{"formula": "tetragonal CsTl2CuBr5", "sg": "I422", "xc": "r2SCAN+U+rVV10", "shortest Cu–Br distance [angstrom]": 2.39, "shortest Tl–Br distance [angstrom]": 3.24, "shortest Cs–Br distance [angstrom]": 3.61}
{"formula": "Ba3InAlSi2", "sg": "Imm2", "xc": "r²SCAN", "volume per atom [Å³/atom]": 32.8}
{"formula": "EuO2", "sg": "C2/m", "xc": "r²SCAN", "effective mass of holes in the b direction [m₀]": 6.0, "effective mass of holes in the a direction [m₀]": 10}
{"formula": "monoclinic Eu2ZnNiO6", "sg": "P21/c", "xc": "r2SCAN+U", "E_hull [meV/atom]": 27, "density [g cm⁻³]": 7.90}
{"formula": "rhombohedral GdHIF", "sg": "R-3m", "xc": "r2SCAN+rVV10", "total magnetic moment per atom [μB per atom]": 0.00}
{"formula": "tetragonal LiSr4Si4N8F", "sg": "P4nc", "xc": "r²SCAN", "stiffness matrix element C11 [GPa]": 243, "stiffness matrix element C12 [GPa]": 67.1, "stiffness matrix element C13 [GPa]": 60.3, "stiffness matrix element C33 [GPa]": 334, "stiffness matrix element C44 [GPa]": 76.1, "stiffness matrix element C66 [GPa]": 87.8}
{"formula": "hexagonal Zr6BBi2", "sg": "P-62m", "xc": "r²SCAN", "wavelength of the reflectance dip [nm]": 480, "minimum reflectance of the dip [%]": 38}
{"formula": "Sr3ScAl2O8", "sg": "C2/c", "xc": "r²SCAN", "CBM effective mass [m₀]": 3.90}